First-principles data

r2SCAN gives an O atom (bonded to 2 In, 1 Ga and 1 Zn; 3.11 Å from the defect) at an O vacancy holding one H (charge +1; as H on metal; the missing O was bonded to 1 In, 1 Ga and 1 Zn; nearest metals Zn at 1.9 Å, Ga at 2.0 Å, In at 2.2 Å, Ga at 2.6 Å and Ga at 2.9 Å) in InGaZnO4 in the amorphous phase (remark: not checked against measurements; a learned potential made the glass; without the cell's charged background, about 0.2 eV higher per unit of positive charge; with the core hole its sign may differ) an initial-state O 1s binding-energy shift (relative to its element's mean in the defect-free film) of 0.08 eV and an initial-state O 1s binding-energy shift (relative to the same atom without the defect) of 0.06 eV.